First-principles data

ZrTi3O8 (space group C222), +0.8% biaxial strain in the (010) plane; GGA-PBE (remark: doubtful); hole conductivity effective mass (directional harmonic mean): 2.412 m_e
monoclinic ordered W₀.₅Mo₀.₅N (space group Cc, No. 9), (001) in-plane biaxial strain of -3%, no out-of-plane cell relaxation; GGA-PBE; N(E) within ~0.4 eV of E_F: 0.394 states/eV per atom; ΔE vs. the undeformed cell: 47.22 meV per atom; mean in-plane normal stress in the tension-positive convention: -26.46 GPa
rhombohedral SnC (space group R3m, No. 160); PET-MAD-S 1.6 (machine-learned potential); atomic volume: 16 A^3/atom
tetragonal CdAg₃ (space group I4/mmm, No. 139); PET-MAD-S 1.6 (machine-learned potential); atomic volume: 18 A^3/atom
cubic AgCl (space group Fm3̄m, No. 225), lattice fixed to that of AgBr; GW (G0W0@PBE); calculated band-gap energy: 2.4 eV; vs expt.: unstrained AgCl (Fm-3m): band gap 3.2 eV (indirect)
fcc ScH₂, +2% (001) biaxial strain; GGA-PBEsol; N(E) within ~0.2 eV of E_F: 0.241 states/eV per atom; mean Fermi velocity ⟨v_F⟩: 5.544 10⁵ m/s; ΔE vs. the undeformed cell: 3.892 meV per atom; mean in-plane normal stress in the tension-positive convention: 3.590 GPa
trigonal ZrTa₂C₃ (space group P3̄m1, No. 164), +2.4% (0001) biaxial strain; LAK; calculated band-gap energy: 0.0 eV
orthorhombic Sb₃N₅ (space group Cmcm, No. 63); revPBE; wavenumber of the lowest-lying optical phonon at the Brillouin zone centre (negative if imaginary): 68.26 1/cm
zinc-blende GaN (space group F4̄3m, No. 216); GW (G0W0@PBEsol); calculated band-gap energy: 2.6 eV; vs expt.: band gap 3.3 eV (zincblende, 0 K)
monoclinic ordered Zr₀.₅Ti₀.₅O₂ (space group Cm, No. 8), -1.2% (010) biaxial strain; GGA-PBEsol; ΔE vs. the undeformed cell: 3.898 meV per atom; mean in-plane normal stress in the tension-positive convention: -3.871 GPa
SrHgF3 (space group R3c); GGA-PBE; ΔE_f: -2.7 eV atom⁻¹
LaBiSc2O6 (space group R32); GGA-PBEsol; atomic volume: 13 A^3/atom